First-principles data

crystal; system; method; remark; result
loss of one H atom from adsorbed CH3CH2I to the Rh(111) surface, leaving CH2CH2I* and H*, at a CO precoverage of 9.9 per nm²; 1.01 nm² cell; r2SCAN+rVV10//rev-vdW-DF2; "the same calculation in rev-vdW-DF2 missed its lab check on clean surfaces' barriers; the slab's lower magnetic state isn't used"; "activation barrier from the adsorbed reactant 1.26 eV; reverse activation barrier from the separately adsorbed products 0.53 eV; energy of the transition state relative to the gas-phase reactant 0.08 eV; energy of the transition state less that on the clean surface, both relative to the gas 1.44 eV"
AlH(acac)* → AlH* + acac* on RuAl(110) (Al/Ru termination); acac: acetylacetonate; r2SCAN+rVV10//rev-vdW-DF2; "the same calculation in rev-vdW-DF2 missed its lab check; DFT didn't follow the whole path; the slab's lower magnetic state isn't used"; activation barrier from the adsorbed reactant 1.64 eV